DFT results

r2SCAN run on MgZnSb4 (Pc) finished: crystallographic density D_x = 4.76 g/cc, decomposition energy (negative if stable) = 42 meV per atom, energy of cohesion = 2.38 eV/atom
r2SCAN, intrinsic part, bands filled at 300 K run on HfBi (P4/nmm) finished: SHC for spin along the spin-current direction (r2SCAN) = 4 ħ/e S/cm, σ_SH (r2SCAN) = -207 ħ/e S/cm
r2SCAN run on Sr₂LaAlGe₂O₉ (Cmcm) finished: crystallographic density D_x = 4.51 g/cc, decomposition energy (negative if stable) = 32 meV per atom, energy of cohesion = 5.82 eV/atom
r2SCAN run on AlTiTaO₆ (P4₂nm) finished: magnetic moment per atom = 0.0 μB per atom